Calculated properties

According to r²SCAN+rVV10, the band of the bend of CH bonded to two C and Ru (mixed with the C-C stretch of CH bonded to two C and Ru; the 4th highest in wavenumber of 5 such; 2 modes per cell) at the reacting site before the step O-Ru(C5H5)* + HCOOH → O-Ru(O2CH)* + CpH (earlier: RuCp2 binds at O-H and loses Cp as CpH) on α-cristobalite SiO₂(101) surface with 4.9 single silanol groups per nm² (cell covering 1.6 square nanometres) has a weight of the assigned motion in the band of 41 %.